First-principles data

4H-SiC in P63mc, Ga on Si's site next to interstitial O, 4H polytype, charge 0, spin 1/2, on the quasi-cubic site of Si, about Cs symmetry
functional: DD-PBE0 on HSE06 geometries
N↑ − N↓ summed over all C atoms: 0.82 electrons
N↑ − N↓ summed over all Ga atoms: 0.01 electrons
N↑ − N↓ summed over all O atoms: 0.10 electrons
N↑ − N↓ summed over all Si atoms: 0.07 electrons